{"compound": "PtAg6", "space_group": "I4/mmm, no. 139", "method": "AM05", "remark": "doubtful: it includes the strain energy of another functional's geometry", "formation energy [eV/atom]": 0.01}